Calculations on the reaction O-WF5* + glycol → O-WF4(OCH2CH2OH)* + HF (co-reactant's ligand exchange; following O-H* + WF6 → O-WF5* + HF; the grafted W is bonded to one O of the surface) on α-cristobalite SiO$_2$(101) with a single-silanol density of 4.9 nm⁻² (lateral cell size 1.63 nm²) with transition-state theory on HSE06-D3(BJ)//r2SCAN+rVV10 with a ωB97M-V cluster correction (remark: r2SCAN+rVV10 missed its lab check on barriers) yield a log10 of the rate constant (s⁻¹) for reaction from the adsorbed state at 400 °C of 4.2.
With transition-state theory on HSE06-D3(BJ)//r2SCAN+rVV10, we obtain for the etch step (*N)SiF3 + HF(g) + H2O(g) → *NH + H2O(g) + SiF4(g) (HF breaking the last Si-N back bond, with H2O as the proton's relay; once the site has reacted with 2 HF; the site also has a dative bond to *NH2) on a-Si$_3$N$_4$ with 4.3 NH$_2$/nm² and 4.3 NH/nm² (silicon atom with starting bonds of 1.61, 1.61 and 1.63 Å to fluorine and 1.72 and 2.15 Å to nitrogen, losing the 1.72 Å bond, 1.16 nm² simulation cell) (remark: r2SCAN+rVV10 missed its lab check on barriers; a higher saddle may lie on the way; its edge-sharing tetrahedra may be unusually reactive; one patch of a glass that a learned potential made; one site of one small amorphous model; the surface is metastable, as it has a lower form) a log10 of the rate constant in s⁻¹ for reaction from the adsorbed state at 25 °C of -16.3, a log10 of the rate constant in s⁻¹ for reaction from the adsorbed state at 250 °C of -4.6 and a log10 of the rate constant in s⁻¹ for reaction from the adsorbed state at 600 °C of 1.6.